## ZrSiC₂ (Pmn2₁)
mBEEF results
electronic density of states near the Fermi level (within about 0.2 eV): 0.164 states/eV per atom